Q: What does PET-OMAD-S+D3(BJ) (machine-learned potential) give for Sc<sub>2</sub>Bi<sub>2</sub>Sb<sub>2</sub>Te<sub>9</sub> (Cm)?
A: The mean atomic volume is 29.5 Å³/atom.

Q: What does LDA give for Ca2BiI (P3m1)?
A: The E<sub>form</sub> is -1.35 eV/atom.

Task: estimate the r²SCANh result for In2Al2PSb3 (P-4m2).
Answer: calculated band gap 1.27 eV

Task: estimate the optB86b-vdW result for CuGeO<sub>3</sub> (R3c).
Answer: magnetization M 0.20 Bohr magnetons per atom